First-principles data

r2SCAN+rVV10 run on orthorhombic hafnium metal (Cmcm, #63) finished: density of states within about 0.4 eV of the Fermi level = 0.775 states/eV per atom
optB88-vdW run on cubic platinum (Fm-3m, #225) finished: density of states within about 0.4 eV of the Fermi level = 1.570 states/eV per atom, Drude plasma energy (mean over directions) = 8.359 eV, resistivity times mean free path, ρλ (mean over directions) = 3.648 10⁻¹⁶ Ω m² [lab value: plasma energy 5.15 eV (fcc, optical)]
DFT-r2SCAN run on tetragonal yttrium nickel borocarbide (I4/mmm, #139), B_i^{0} center, 30-atom cell finished: density of states within about 0.4 eV of the Fermi level = 0.384 states/eV per atom
DFT-PBE run on hexagonal Nb6AlSiC4 (P-6m2, #187) finished: density of states within about 0.4 eV of the Fermi level = 0.390 states/eV per atom
DFT-PBE run on Pd2TeSe3 (P21) finished: density of states within about 0.4 eV of the Fermi level = 0.563 states/eV per atom
DFT-PBEsol run on ζ′-Au5Sn, V_Sn^{0} center, 24-atom cell finished: density of states within about 0.4 eV of the Fermi level = 0.309 states/eV per atom
DFT (LDA) run on tetragonal Nb3B2 (P4/mbm, #127) finished: density of states within about 0.4 eV of the Fermi level = 0.334 states/eV per atom
DFT-PBE run on ZrTiSi2 (Pmc21), neutral Zr vacancy, 32-atom cell finished: density of states within about 0.4 eV of the Fermi level = 0.461 states/eV per atom
DFT-r2SCAN run on ScAgSn (P31m), neutral Sc vacancy, 27-atom cell finished: density of states within about 0.4 eV of the Fermi level = 0.373 states/eV per atom
DFT-r2SCAN run on rhombohedral ordered Cd0.6Zn0.4O (R-3m, #166) finished: density of states within about 0.4 eV of the Fermi level = 0.009 states/eV per atom
DFT-r2SCAN run on R8 germanium (R-3, #148), V_Ge^{0} center (site 1 of 2), 32-atom cell finished: density of states within about 0.4 eV of the Fermi level = 0.210 states/eV per atom
DFT-PBE run on tetragonal CaPd2Ge2 (I4/mmm, #139), Ga_Ge center, 25% Ga finished: density of states within about 0.4 eV of the Fermi level = 0.520 states/eV per atom
DFT (LDA) run on tetragonal hafnium silicon telluride (P4/nmm, #129), Zr_Hf center, 25% Zr finished: density of states within about 0.4 eV of the Fermi level = 0.240 states/eV per atom
DFT (LDA) run on HfZrTiN3 (P3m1), neutral N interstitial, under +1.5% of biaxial strain in the (0001) plane, 24-atom cell finished: density of states within about 0.4 eV of the Fermi level = 0.319 states/eV per atom
rev-vdW-DF2 run on Nb4C3 (R-3m) finished: density of states within about 0.4 eV of the Fermi level = 0.351 states/eV per atom
DFT-r2SCAN run on Fe4Co6MnPdNi4 (Fmmm) finished: density of states within about 0.4 eV of the Fermi level = 0.688 states/eV per atom, spin polarisation near the Fermi level = -60.36 %, largest spin moment on one atom = 3.510 μB
DFT-PBE run on trigonal Zr3Cu4Si2 (P31m, #157), V_Si^{0} center, 27-atom cell finished: density of states within about 0.4 eV of the Fermi level = 0.526 states/eV per atom
DFT-PBE run on tetragonal Fe2Co3Pt3 (P-4m2, #115) finished: density of states within about 0.4 eV of the Fermi level = 0.879 states/eV per atom, spin polarisation near the Fermi level = -43.88 %, largest spin moment on one atom = 2.959 μB
r2SCAN+rVV10 run on orthorhombic WIr3O8 (Cmmm, #65), V_O^{0} center (site 1 of 3), 24-atom cell finished: density of states within about 0.4 eV of the Fermi level = 0.425 states/eV per atom
DFT-r2SCAN run on A15 Nb3Pb (remark: doubtful) finished: density of states within about 0.4 eV of the Fermi level = 0.983 states/eV per atom
DFT (LDA) run on rhombohedral ordered Sn0.5Ge0.125Si0.375 (R3m, #160), Al_Si center (next to 3 Ge and 1 Si), under +1% of biaxial strain in the (0001) plane, 1 in 12 finished: density of states within about 0.4 eV of the Fermi level = 0.161 states/eV per atom
DFT-r2SCAN run on Ti (Im-3m) finished: density of states within about 0.4 eV of the Fermi level = 2.178 states/eV per atom
PW91 run on Hf2CuAl3 (R-3m), Pb substituting for Al, 1 in 12 finished: density of states within about 0.4 eV of the Fermi level = 0.637 states/eV per atom
DFT-PBE run on TaNbN2 (Pmm2), O substituting for N (next to 2 Nb and 4 Ta), 25% O (remark: doubtful) finished: density of states within about 0.4 eV of the Fermi level = 0.336 states/eV per atom
DFT-r2SCAN run on orthorhombic IrCu5Al6 (Pmmm, #47), V_Cu^{0} center (next to 8 Al, 5 Cu and 1 Ir), 24-atom cell finished: density of states within about 0.4 eV of the Fermi level = 0.231 states/eV per atom
revPBE run on rhombohedral Al2NP (R-3m, #166), C_N center, 25% C finished: density of states within about 0.4 eV of the Fermi level = 0.180 states/eV per atom
PBE+D3(BJ) run on trigonal RhPtO4 (P3m1, #156), P_O center (site 2 of 4), 1 in 16 finished: density of states within about 0.4 eV of the Fermi level = 0.528 states/eV per atom
DFT-PBEsol run on tetragonal AlCu (P4/mmm, #123), under +1.5% of biaxial strain in the (001) plane finished: density of states within about 0.4 eV of the Fermi level = 0.309 states/eV per atom
DFT-PBE run on Ti2NP (R-3m) (remark: doubtful: the average over energy may be far from the value at the Fermi level itself, and can even change the other way) finished: density of states within about 0.4 eV of the Fermi level = 0.450 states/eV per atom
DFT-PBEsol run on rhombohedral CoNiSi4 (R-3m, #166), Pt_Ni center, 1 in 4 finished: density of states within about 0.4 eV of the Fermi level = 0.202 states/eV per atom
DFT-PBEsol run on hexagonal ThRu3B2 (P6/mmm, #191), V_Th^{0} center, 36-atom cell finished: density of states within about 0.4 eV of the Fermi level = 0.658 states/eV per atom
DFT-PBE run on triclinic ordered Hf0.5Ti0.5N (P1, #1) finished: density of states within about 0.4 eV of the Fermi level = 0.380 states/eV per atom